Ge2SiC in P-6m2 by PET-OMAD-S (machine-learned potential) (remark: doubtful: it includes the strain energy of another functional's geometry) -> E_form 1.33 eV atom⁻¹
Sc2AlN3 in Immm, +1% (001) biaxial strain by PBE -> orientationally averaged effective hole mass (harmonic average) 0.408 m₀
GaAlO3 in R32, +1.5% biaxial strain in the (0001) plane, other dimensions held by PBEsol -> strain energy Es 6.910 meV per atom, average in-plane stress (tensile positive) 8.303 GPa
monoclinic hafnium oxide, +2% biaxial (001) strain at constant perpendicular cell length by PET-OMat-S (machine-learned potential) -> strain energy Es 14.47 meV per atom, average in-plane stress (tensile positive) 9.396 GPa
Lu2GaAlO6 in P-6m2 by MACE-MPA-0+D3(BJ) (machine-learned potential) -> E_form -3.29 eV atom⁻¹
Cs2PbCl3I3 in R3m by PBEsol -> E_form -1.22 eV atom⁻¹
hexagonal GST in P-3m1, uniaxially strained by -1% along [11-20] by rev-vdW-DF2 -> unit-cell parameter a 4.271 Å, unit cell dimension c 17.20 Å, ρ_calc 6.312 g/cm3, mean distance to the closest neighbouring atom 2.994 Å, shortest Te–X distance (X in the first shell) 2.978 Å, distance from Te to its farthest first-shell neighbor 3.191 Å; vs experiment: unstrained Ge2Sb2Te5 (hexagonal, P-3m1): a = 4.225, c = 17.239 Å; unstrained Ge2Sb2Te5 (trigonal, P-3m1): density 6.35 g/cm³ (single crystal, X-ray density)
Tl2VCS in P-6m2 by PBE -> net magnetization 0.18 Bohr magnetons per atom